Simulation summary

Crystal, Case, Theory, Remark, Result
"disordered RuO2 layer on Ru(0001), with 3.8 OH per nm² (a model of ruthenium's native oxide)", "reaction O-H* + Mo(NMe2)4 → O-Mo(NMe2)3* + HNMe2 (Mo(NMe2)4 = tetrakis(dimethylamido)molybdenum), 1.57 nm² cell, gas at 10 Pa", transition-state theory on optB88-vdW//r2SCAN+rVV10, r2SCAN+rVV10 missed its lab check on sticking probabilities; a lower path may exist; its electronic state is in doubt; one patch of a glass that a learned potential made, log10(k_−1/s⁻¹) for the reverse step at 250 °C 10.4; log10 of the probability of reaction per gas-surface collision at 250 °C 0.0
TiN(100) (clean surface), "reaction C5H9O2* → C5H9O* + O* at a full inhibitor layer of pivalic acid (bound by tBuCOOH → C5H9O2* + ½ H2; 3.9 per nm²), 1.78 nm² cell", transition-state theory on r2SCAN+rVV10, this method missed its lab check on layers' densities and losses; the products may lie far above their lowest places; with estimated vibrations, log10(k_−1/s⁻¹) for the reverse step at 250 °C 11.9
clean Cu(111), "reaction Hf(MeCp)2Me2 → C14H19Hf* + H* (by C-H scission; Hf(MeCp)2Me2 = dimethylbis(methylcyclopentadienyl)hafnium) at a full inhibitor layer of butanethiol (bound by BuSH → C4H9S* + ½ H2; 6.1 per nm²), less one molecule per cell,, 1.48 nm² cell, gas at 10 Pa", transition-state theory on r2SCAN+rVV10, "not checked against measurements; a product has no bond to the surface, and might desorb; an unconfirmed saddle; with estimated vibrations", log10(k_−1/s⁻¹) for the reverse step at 250 °C 0.6
clean W(110), "reaction HfCl4 → HfCl3* + Cl* at a full inhibitor layer of FC6H4NH2 (bound by FC6H4NH2 → C6H5NF* + ½ H2; 2.7 per nm²), less one molecule per cell,, 1.48 nm² cell, gas at 10 Pa", transition-state theory on optB88-vdW//r2SCAN+rVV10, "not checked against measurements; from a constrained structure, not a true saddle; with estimated vibrations", log10(k_−1/s⁻¹) for the reverse step at 250 °C 12.6; log10 of the probability of reaction per gas-surface collision at 250 °C 0.0
bare Mo(110), "reaction Ru(acac)2(CO)2 → Ru(acac)(CO)2* + acac* (Ru(acac)2(CO)2 = bis(acetylacetonato)dicarbonylruthenium), 1.54 nm² cell, gas at 10 Pa", transition-state theory on optB88-vdW//r2SCAN+rVV10, r2SCAN+rVV10 missed its lab check on sticking probabilities; a higher saddle may lie on the way; a lower path may exist; a structure isn't fully relaxed; an unconfirmed saddle; the saddle may be that of another motion; with estimated vibrations, log10(k_−1/s⁻¹) for the reverse step at 250 °C 4.0; log10 of the probability of reaction per gas-surface collision at 250 °C 0.0
"bare NiSi(010) surface, indexed in Pnma with b as the shortest axis", "reaction Ru(dmbd)(CO)3 → Ru(dmbd)(CO)2* + CO* (Ru(dmbd)(CO)3 = tricarbonyl(2,3-dimethylbutadiene)ruthenium), 1.13 nm² cell, gas at 10 Pa", transition-state theory on r2SCAN+rVV10, "this method missed its lab check on sticking probabilities; a lower, reacted state exists; the slab has a lower form", log10(k_−1/s⁻¹) for the reverse step at 250 °C 5.6
clean Pt(111), "reaction C5H14NSi* → CH2* + C4H12NSi* at a full inhibitor layer of (dimethylamino)trimethylsilane (bound by SiMe3(NMe2) → SiC5H14N* + ½ H2; 1.8 per nm²), 1.67 nm² cell", transition-state theory on r2SCAN+rVV10, this method missed its lab check on layers' densities and losses; the products may lie far above their lowest places; with estimated vibrations, log10(k_−1/s⁻¹) for the reverse step at 250 °C 5.7
clean Ru(0001), "reaction C4H10N* + H2 → BuNH2 + H* at a full inhibitor layer of butylamine (bound by BuNH2 → C4H10N* + ½ H2; 2.5 per nm²), 1.57 nm² cell, gas at 10 Pa", transition-state theory on r2SCAN+rVV10, this method missed its lab check on layers' densities and losses; a lower path may exist, log10(k_−1/s⁻¹) for the reverse step at 250 °C 1.1; log10 of the probability of reaction per gas-surface collision at 250 °C -3.9
amorphous Al2O3 with 7.2 F per nm², "reaction Hf(OtBu)4 → Hf(OtBu)3* + OtBu* (Hf(OtBu)4 = tetrakis(tert-butoxo)hafnium), 2.22 nm² cell, gas at 10 Pa", transition-state theory on HSE06-D3(BJ)//r2SCAN+rVV10, r2SCAN+rVV10 missed its lab check on sticking probabilities; a higher saddle may lie on the way; an unconfirmed saddle; one patch of a glass that a learned potential made; the slab has a lower form; with estimated vibrations, log10(k_−1/s⁻¹) for the reverse step at 250 °C -2.1; log10 of the probability of reaction per gas-surface collision at 250 °C 0.0
Si(100)-(2×1) with one Si–NH2 and one Si–H per dimer and all Si–NH2 sites along the same edge of the row, "reaction Si-H* + Ru(EtCp)2 → Si-Ru(EtCp)* + EtCpH (Ru(EtCp)2 = bis(ethylcyclopentadienyl)ruthenium) at a full inhibitor layer of butanethiol (bound by BuSH + NH2* → C4H9S* + NH3; 3.4 per nm²), less one molecule per cell,, 1.18 nm² cell, gas at 10 Pa", transition-state theory on r2SCAN+rVV10, not checked against measurements; a spectator ligand has slipped on or left its metal; an unconfirmed saddle; with estimated vibrations, log10(k_−1/s⁻¹) for the reverse step at 250 °C 2.7; log10 of the probability of reaction per gas-surface collision at 250 °C -21.1
"β-Si3N4(0001) with 6.0 OH and 6.0 NH per nm², carrying the product of O-H* + Mo(NtBu)2(NMe2)2 → O-Mo(NtBu)2(NMe2)* + HNMe2", "reaction Mo(NtBu)2(NMe2)* + H2 → MoH(NtBu)2* + HNMe2, 1.50 nm² cell, gas at 10 Pa", transition-state theory on rev-vdW-DF2//r2SCAN+rVV10, not checked against measurements; the precursor's own reaction is doubtful; the reference surface relaxed to a lower form; the slab has a lower form, "log10(k_−1/s⁻¹) for the reverse step at 250 °C 1.8; activation energy from the local Arrhenius slope for gaseous product desorption at 250 °C 0.77 eV; 250 °C desorption rate constant of the gaseous product, as log10(k/s⁻¹) 10.2; log10 of the probability of reaction per gas-surface collision at 250 °C -16.6"
OH-covered wurtzite CoO(0001) (5.7 bridging OH/nm²) as a model for the native oxide on Co, "reaction Ru(PhEt)(Et-chd) → Ru(PhEt)* + Et-chd (Ru(PhEt)(Et-chd) = (1-ethyl-1,4-cyclohexadiene)(ethylbenzene)ruthenium), 1.40 nm² cell, gas at 10 Pa", transition-state theory on r2SCAN+rVV10, this method missed its lab check on sticking probabilities; a lower path may exist, log10(k_−1/s⁻¹) for the reverse step at 250 °C 4.7; log10 of the probability of reaction per gas-surface collision at 250 °C -8.3
a-HfO2 with a surface OH coverage of 6.7 per nm², "reaction Hf(NEtMe)4 → HfC12H32N4(H)* (in which the surface's O-H bond parts, with what it took from the surface in brackets; Hf(NEtMe)4 = tetrakis(ethylmethylamido)hafnium) at a full inhibitor layer of (dimethylamino)trimethylsilane (bound by SiMe3(NMe2) + H* → SiC3H9* + C2H7N; 2.5 per nm²), 1.19 nm² cell, gas at 10 Pa", transition-state theory on HSE06-D3(BJ)//r2SCAN+rVV10, "not checked against measurements; a product has no bond to the surface, and might desorb; an unconfirmed saddle; one patch of a glass that a learned potential made; with estimated vibrations", log10(k_−1/s⁻¹) for the reverse step at 250 °C 12.4
bare TiSi2(001) in the C54 phase, "reaction Hf(NMe2)4 → C8H23HfN4* + H* (by C-H scission; Hf(NMe2)4 = tetrakis(dimethylamido)hafnium) at a full inhibitor layer of 3-hexyne (bound by hexyne → C6H9* + H*; 2.6 per nm²), 1.57 nm² cell, gas at 10 Pa", transition-state theory on r2SCAN+rVV10, "not checked against measurements; a product has no bond to the surface, and might desorb; the slab has a lower form; with estimated vibrations", log10(k_−1/s⁻¹) for the reverse step at 250 °C 9.4
hydroxylated (0001) surface of wurtzite ZnO with 5.6 bridging OH groups per nm², "reaction SiMe3(NMe2) → SiMe3* + NMe2* (SiMe3(NMe2) = (dimethylamino)trimethylsilane), 1.08 nm² cell, gas at 10 Pa", transition-state theory on optB88-vdW//r2SCAN+rVV10, r2SCAN+rVV10 missed its lab check on sticking probabilities; a lower path may exist; an unconfirmed saddle; other bonds change too; the polar slab has an unscreened field; the saddle may be that of another motion; with estimated vibrations, log10(k_−1/s⁻¹) for the reverse step at 250 °C -2.3
amorphous TiO2 (4.1 OH/nm²) after O-H* + RuCp2 → O-Ru(C5H5)* + CpH, "reaction Ru(C5H5)* + H2 → RuH(C5H5)* + H* (with that H on an atom that held the fragment), 1.46 nm² cell, gas at 10 Pa", transition-state theory on r2SCAN+rVV10, not checked against measurements; a lower path may exist; one patch of a glass that a learned potential made; the path runs on past a lower product, log10(k_−1/s⁻¹) for the reverse step at 250 °C 9.6
bare c-TaN(100) (distorted), "reaction MoCl5 → MoCl4* + Cl* at a full inhibitor layer of pyridine (bound by pyridine → C5H4N* + ½ H2; 5.2 per nm²), 1.54 nm² cell, gas at 10 Pa", transition-state theory on rev-vdW-DF2//r2SCAN+rVV10, "not checked against measurements; a product has no bond to the surface, and might desorb; each molecule is taken to wait as the bound ion; from a constrained structure, not a true saddle; its electronic state is in doubt; the ideal slab's distortion is peculiar to this cell; the reference layer relaxed to a lower form; with estimated vibrations", log10(k_−1/s⁻¹) for the reverse step at 400 °C 12.3
methylated a-SiO2 (SiOCH model) with 2.8 Si-CH3 and 1.4 OH per nm², "reaction [C9H17N2]* + Ru(tmm)(CO)3 → [C9H17N2]Ru(tmm)(CO)2* + CO (Ru(tmm)(CO)3 = tricarbonyl(trimethylenemethane)ruthenium) at a full inhibitor layer of 1,3-diisopropylimidazol-2-ylidene (bound by IiPr + H* → C9H17N2*; 0.7 per nm²), 1.45 nm² cell, gas at 10 Pa", transition-state theory on r2SCAN+rVV10, "not checked against measurements; a higher saddle may lie on the way; a product has no bond to the surface, and might desorb; an upper limit; from a constrained structure, not a true saddle; one patch of a glass that a learned potential made; the slab may have a lower form; with estimated vibrations", log10(k_−1/s⁻¹) for the reverse step at 250 °C 7.2
NiAl(110) (clean surface), "reaction Hf(NMe2)4 → Hf(NMe2)3* + NMe2* (Hf(NMe2)4 = tetrakis(dimethylamido)hafnium) at a full inhibitor layer of butanethiol (bound by BuSH → C4H9S* + ½ H2; 6.5 per nm²), less one molecule per cell,, 0.92 nm² cell, gas at 10 Pa", transition-state theory on optB88-vdW//r2SCAN+rVV10, "not checked against measurements; a lower path may exist; a product has no bond to the surface, and might desorb; a surface atom is drawn up, over an unknown barrier; an inhibitor lifts off the surface, over an unknown barrier; an unconfirmed saddle; includes a rearrangement of the surface; the inhibitors move aside, over an unknown barrier; the reference layer relaxed to a lower form; with estimated vibrations", log10(k_−1/s⁻¹) for the reverse step at 250 °C 8.4
"Cu2O(100) with 5.6 bridging OH per nm² (a model of copper's native oxide), carrying the product of O-H* + CoCp2 → O-Co(C5H5)* + CpH", "reaction Co(C5H5)* + H2 → CoH* + CpH, 1.43 nm² cell, gas at 10 Pa", transition-state theory on HSE06-D3(BJ)//r2SCAN+rVV10, not checked against measurements; a spin crossing wasn't calculated; the precursor's own reaction is doubtful, log10(k_−1/s⁻¹) for the reverse step at 250 °C 10.9; log10 of the probability of reaction per gas-surface collision at 250 °C -16.6
clean Co(0001), "reaction Mo(PhEt)2 → Mo(PhEt)* + PhEt* (Mo(PhEt)2 = bis(ethylbenzene)molybdenum), 1.47 nm² cell, gas at 10 Pa", transition-state theory on r2SCAN+rVV10, "this method missed its lab check on sticking probabilities; from a constrained structure, not a true saddle; with estimated vibrations", log10(k_−1/s⁻¹) for the reverse step at 250 °C -0.2